{"compound": "Ta", "space_group": "Im-3m", "system": "(3 3 -2) surface, unreconstructed, vicinal to (110)", "method": "LDA on rescaled PBEsol geometries", "remark": "not checked against measurements", "workfunction [eV]": 4.23}
{"compound": "clean TiN(100)", "system": "reaction Ru(dmbd)(CO)3 → Ru(dmbd)(CO)2* + CO* (Ru(dmbd)(CO)3 = tricarbonyl(2,3-dimethylbutadiene)ruthenium) at a full inhibitor layer of acetic acid (bound by AcOH → C2H3O2* + ½ H2; 5.6 per nm²), 1.78 nm² slab cell, gas phase at 10 Pa", "method": "transition-state theory on r²SCAN+rVV10", "remark": "not checked against measurements; from a constrained structure, not a true saddle; its electronic state is in doubt; with estimated vibrations", "activation energy of the reaction from the adsorbed state, from the local Arrhenius slope at 250 °C [eV]": 3.25, "log10 of the prefactor of the reaction from the adsorbed state in s⁻¹ at 250 °C": 11.8, "log10 of the rate constant from the adsorbed state in s⁻¹ at 250 °C": -19.5}
{"compound": "pristine Mo(110)", "system": "C atom (bonded to 2 C and S, and to Mo of the surface) of intact adsorbed PhSH, adsorbate coverage of 0.89 per nm²", "method": "r²SCAN+rVV10", "remark": "at best metastable, as a reacted form is lower", "length of the shortest carbon–carbon bond [Å]": 1.44, "largest bonded C–C distance [Å]": 1.46, "bond distance R(C–S) [Å]": 1.78, "adsorbate–surface C–Mo bond length [Å]": 2.19, "height above the topmost non-hydrogen atom of the adsorbate-free surface [Å]": 2.2}
{"compound": "wurtzite-structure Al0.75Sc0.25N with 16.7% of its cation sites occupied by Ga", "system": "(0001) epitaxial film, 0% biaxial strain, alloy modeled by one Al28Sc12Ga8N48 SQS", "method": "r²SCAN+rVV10", "cell volume divided by the number of cation sites [Å^3]": 22.79, "axial ratio": 1.565, "mean wurtzite internal parameter u": 0.3883, "mean in-plane stress (tensile positive) [GPa]": 0.0}
{"compound": "thermal ALD of Rh on Rh(111) from RhCp(CO)2, then O2, then CH3OH", "system": "doses: 10 Pa for 2 s then 100 Pa for 10 s then 100 Pa for 10 s, with 5 s purges", "method": "a mean-field microkinetic model on optB88-vdW//rev-vdW-DF2 (worse than guessing on published processes)", "remark": "this model missed its lab check; depends on steps whose barriers are unknown; the model has no sink for the precursor's carbon, so any that stays limits growth", "ALD window start temperature (temperature scan 50 to 400 °C) [°C]": 125}
{"compound": "a-HfO2 (6.7 OH/nm²)", "system": "tetrakis(dimethylamido)hafnium adsorbed on a full inhibitor layer of methanethiol (bound by MeSH + OH* → CH3S* + H2O; 3.3 per nm²), less one molecule per cell,, 1.19 nm² supercell", "method": "optB88-vdW//r²SCAN+rVV10", "remark": "not checked against measurements; one patch of a glass that a learned potential made", "ΔE_ads for the molecularly adsorbed state (negative = stable) [eV]": -1.49}
{"compound": "gas-phase dissociative attachment (e + GaH3(OH2) → H2O + GaH3⁻)", "method": "ωB97M-V//ωB97X-D3(BJ)", "remark": "not checked against measurements", "0 K thermochemical threshold energy [eV]": 0.21}
{"compound": "3L MoS2 (AbA CaC AbA)", "system": "site letters run upward through the stack, cations lowercase and anions uppercase", "method": "rev-vdW-DF2 with spin-orbit coupling", "remark": "not checked against measurements", "calculated E_gap [eV]": 1.04}
{"compound": "single Ag atom on free-standing monolayer 1H-TaS2 with one S of the top layer substituted by O", "method": "r²SCAN+rVV10 on rev-vdW-DF2 geometries", "remark": "not checked against measurements; noisy, as this method makes the sheet falsely magnetic", "Eb(top→bottom) through the sheet, referenced to the landing site [eV]": 3.91, "penetration barrier from below, relative to the landing site [eV]": 4.08}
{"compound": "In-Ga-Zn oxide (amorphous, 1:3:2 metal atomic ratio)", "system": "Ga atom (bonded to 4 O; 2.69 Å from the defect) at interstitial H (charge -1; as H on metal; nearest metals Zn at 1.8 Å, In at 1.9 Å, Ga at 2.7 Å, In at 3.2 Å and Ga at 3.2 Å)", "method": "r²SCAN", "remark": "such values missed their lab check; a learned potential made the glass; usually not the lowest form at this charge; the sign means little, as η is near 1", "C_Q(⁷¹Ga) [MHz]": -13.6, "quadrupolar asymmetry": 0.94}
{"compound": "a-SiC:H with 42 at.% H (modeled as Si40C44H60)", "system": "reaction Si-CH3 + HF → Si-F + CH4 of one molecule with one Si-CH3 bond, at one 1.89 Å bond picked for a low product, with the attacked Si bonded to 4 C, and the leaving C to 3 H and 1 Si at angles of 104°, 109° and 122° to the bond", "method": "r²SCAN+rVV10", "remark": "this method missed its lab check on reaction energies; the glass is a bond-switching model", "overall reaction energy from the separated molecule and glass to the reacted glass and gaseous by-product (negative if exothermic) [eV]": -1.87}
{"compound": "gaseous AlH2I", "system": "name: dihydridoiodoaluminium", "method": "ωB97X-D3(BJ)", "E_ZPE [eV]": 0.384}
{"compound": "gaseous RuI(CO)3", "system": "name: tricarbonyliodoruthenium", "method": "ωB97M-V without VV10//ωB97X-D3(BJ)", "dipole moment [D]": 3.16}
{"compound": "gaseous SiHEt", "system": "name: ethylhydridosilicon", "method": "ωB97M-V//ωB97X-D3(BJ)", "ground-state multiplicity": 1}
{"compound": "a-InGaO (In:Ga = 1:5)", "system": "O atom (bonded to 4 Ga at 1.87 to 2.09 Å), non-defective cell, melt-quench realization 2", "method": "LAK on r²SCAN geometries", "remark": "such values missed their lab check; a learned potential made the glass", "¹⁷O NMR quadrupolar coupling parameter C_Q [MHz]": 2.23}
{"compound": "initially pristine α-quartz SiO2(0001) siloxane surface in which 4.9 oxygen atoms per nm² have each been exchanged for 2 F", "system": "reaction O(surface) + F2(g) → 2 F(surface) + 1/2 O2(g), 1.44 nm² surface cell", "method": "HSE06//r²SCAN+rVV10", "remark": "not checked against measurements; a rebuilt layer, which a real surface needn't reach", "coverage-averaged reaction energy, 0 → this coverage [eV]": -4.66}
{"compound": "gaseous Hf2Cl8 in the saturated vapor over solid HfCl4", "system": "1D chain structure, P2/c, 2 f.u. per primitive cell", "method": "PBE0-D4//rev-vdW-DF2", "remark": "the same calculation in rev-vdW-DF2 missed its lab check on differences between like compounds; melting and decomposition are ignored", "mole fraction at T(P_vap = 1 Torr)": 7.5e-06}
{"compound": "bare W(110)", "system": "bis(tert-butylimido)bis(dimethylamido)molybdenum adsorbed on a full inhibitor layer of bis(dimethylamino)dimethylsilane (bound by SiMe2(NMe2)2 → SiC4H12N* + C2H6N*; 1.3 per nm²), 1.48 nm² cell, gas at 10 Pa", "method": "transition-state theory on rev-vdW-DF2//r²SCAN+rVV10", "remark": "not checked against measurements; with estimated vibrations", "common logarithm of the fraction of sites occupied by the intact molecule at equilibrium at 250 °C, disregarding reactions": -10.4}
{"compound": "anatase TiO2 with 1 Si for Ti in 8 formula units", "system": "(101) film at 0% biaxial strain, space group P-42m, the ideal anatase cell's axes", "method": "PBEsol", "remark": "the same calculation in r2SCAN+rVV10 missed its lab check; r2SCAN+rVV10 missed a lab check of how strain shifts anatase's soft mode", "soft-mode frequency ωs in the a direction [cm^-1]": 162, "soft-mode frequency (E ∥ b) [cm^-1]": 163, "frequency of the soft mode polarized along c [cm^-1]": 231, "relative weight of the soft mode in the phonon part of the permittivity (E ∥ a)": 0.10, "relative contribution of the soft mode to the lattice dielectric constant along b": 0.10, "proportion of the ionic dielectric response along c arising from the soft phonon": 0.12}
{"compound": "melt-quenched amorphous InGaZnO4 (quench rate 3 K/ps)", "system": "Zn atom (with a share of the trapped electrons; neighbours O at 1.95, 1.99 and 2.04 Å; nearest metal Zn at 2.47 Å; 1.82 Å from the defect) at an O vacancy (charge 0; the missing O was bonded to 1 Ga and 3 Zn; nearest metals Ga at 1.6 Å, Zn at 1.8 Å, Zn at 1.8 Å, Zn at 3.1 Å and Ga at 3.4 Å)", "method": "LAK ΔSCF on r²SCAN geometries", "remark": "not checked against measurements; a learned potential made the glass", "Zn 2p chemical shift in binding energy, referenced to the average of all Zn sites in the defect-free film [eV]": 0.06}
{"compound": "Al:HfO2, tetragonal P42/nmc, 6.25% cation-site substitution with 1.56% compensating and 1.56% additional uncompensated O-site vacancies", "system": "fully relaxed, single Hf30Al2O62 SQS", "method": "r²SCAN+rVV10", "remark": "the tetragonal cell is distorted, and is tetragonal only on average", "crystal density [g cm⁻³]": 10.137}
{"compound": "the reaction Ta(NH2)I* → TaI* + NH2* on N-terminated ε-TaN(10-11)", "method": "RPBE//rev-vdW-DF2", "remark": "this method puts whole depositions too far uphill", "reaction energy for separately adsorbed reactants and products [eV]": -0.05}
{"compound": "ScNiGe", "space_group": "Pnma", "system": "geometry optimized at the r²SCAN level, axis convention b < a < c", "method": "r²SCAN + spin-orbit coupling + Boltzmann transport with a constant mean free path", "remark": "the same calculation in r2SCAN missed its lab check; so anisotropic that a polycrystal's value can lie far from the mean", "apparent carrier concentration from the magnitude of the mean Hall coefficient at 295 K [×10²² cm⁻³]": 2.16, "295 K Hall mobility per nm of MFP [cm2/V·s]": 1.71}
{"compound": "gas-phase dissociative electron attachment e⁻ + ZrCl(OMe)3 → Zr(OMe)3⁻ + Cl", "method": "ωB97M-V//ωB97X-D3(BJ)", "remark": "not checked against measurements", "0 K thermochemical threshold energy [eV]": 4.94}